With PBEsol, we obtain for Ga₂InScO₆ (10-10) (space group No. 164) (5.7 Å film) an ionization potential (IP) of 6.71 eV.
Calculations on alpha-potassium bifluoride (100) (5.6 Å film) with r2SCAN yield an ionization potential (IP) of 8.89 eV.
Calculations on a (11-20) film of CdZnTe2 (about 9 Å thick ({110} on the underlying cubic axes), with Se for the outermost Te) with HSE06@PBE yield an ionization potential (IP) of 5.82 eV.
With LDA, we obtain for Si₂CGe (11-20) (space group No. 156) (7.1 Å film) an ionization potential (IP) of 4.90 eV.
Calculations on Hg₂SSe (11-20) (space group No. 156) (8.5 Å film) with PW91 yield an ionization potential (IP) of 5.50 eV.
Calculations on silica (100) (space group No. 4) (13.0 Å film) with PBE0@PBE yield an ionization potential (IP) of 8.58 eV. Experiment gives SiO2 (amorphous) an ionisation energy of 9.4 eV.
With PBE, we obtain for a (110) slab of gallium nitride (about 11 Å thick) an ionization potential (IP) of 5.73 eV.
Calculations on BaSeS₃ (001) (space group No. 11) (20.4 Å film) with PBEsol yield an ionization potential (IP) of 4.91 eV.
Calculations on ZnMg₃O₄ (100) (space group No. 139) (10.7 Å film) with LDA yield an ionization potential (IP) of 5.00 eV.
Calculations on In₂PAs (001) (space group No. 198) (7.4 Å film) with PBE (remark: doubtful: the cells may differ in a second way, such as a distortion that only some of them made, so their differences needn't come from the stated change) yield an ionization potential (IP) of 5.26 eV.
With PBEsol, we obtain for Ga₃PAsSb (11-20) (space group No. 156) (8.1 Å film) an ionization potential (IP) of 4.88 eV.
With HSE06@PBE, we obtain for α-sodium disulfide (10-10) (17.7 Å film) an ionization potential (IP) of 4.44 eV.